First-principles data

When a (001)-oriented film of La3Ag2Al4 intermetallic (≈8-Å-thick layer with the outermost Al substituted by Mg, indices in the ordered crystal's lattice basis) is calculated with HSE, the electron work function is 3.26 eV.

When a (001) film of Sc3Ga2N5 (about 8 Å thick ({110} on the underlying cubic axes)) is calculated with GGA-PBEsol, the electron work function is 3.10 eV.